* Fe$_3$CoPd$_2$Ni$_6$ (P4mm), +0.5% biaxial strain in the (110) plane: r2SCAN DOS within ~0.4 eV of E$_F$ 0.617 states/eV per atom, spin polarization near the Fermi level -48.19 %, max. atomic spin moment m$_s$ 3.305 μ_B, E$_{strained}$ − E$_{unstrained}$ 0.727 meV/atom, mean biaxial stress (tension positive) 1.907 GPa